DFT results

PBE predicts that a sheet of FeOCl (remark: not the ground state) has a net magnetic moment of 1.33 μB per atom.
PBE predicts that CrB2C2 (Pnnm) has a net magnetic moment of 0.00 μB per atom.